Simulation summary

| formula | symmetry | theory | result |
|---|---|---|---|
| Ag4Au4Ge | I4/mmm, tetragonal | DFT (r2SCAN) | Fermi-level DOS including spin-orbit effects 0.27 per eV per atom |
| Y7C2Bi3 | Cmmm, orthorhombic | r2SCAN+rVV10 | Fermi-level DOS including spin-orbit effects 0.57 per eV per atom |
| SrBiMn2O6 | Cm, monoclinic | r2SCAN+U | Fermi-level DOS including spin-orbit effects 0.11 per eV per atom |
| Sr2MgZn4Sn3 | P-4m2 | DFT (r2SCAN) | Fermi-level DOS including spin-orbit effects 0.29 per eV per atom |
| Sc3Pt3Zn2 | P6_3/mcm, hexagonal | DFT (r2SCAN) | Fermi-level DOS including spin-orbit effects 0.61 per eV per atom; binding energy per atom relative to free atoms (SOC included) 4.79 eV/atom |
| Fe4Ni5Pt | C2/m, monoclinic | DFT (r2SCAN) | Fermi-level DOS including spin-orbit effects 0.59 per eV per atom; binding energy per atom relative to free atoms (SOC included) 4.79 eV/atom |
| Ta2CrFe | Fm-3m, cubic | DFT (r2SCAN) | Fermi-level DOS including spin-orbit effects 0.29 per eV per atom; binding energy per atom relative to free atoms (SOC included) 5.79 eV/atom |
| TaTcSi | P-62m | DFT (r2SCAN) | Fermi-level DOS including spin-orbit effects 0.67 per eV per atom |